Calculated properties

Task: estimate the r²SCAN result for Hf-site Ru (Ru_Hf) in monoclinic HfO2 in P2_1/c (spin magnetic moments of 2 and 3 μB in charge states +2 and +1, respectively) (remark: a lower electronic state was found; the host also self-traps holes; such energies were too low in their lab check).
Answer: vertical photoionization energy for hole emission from charge state +2 1.34 eV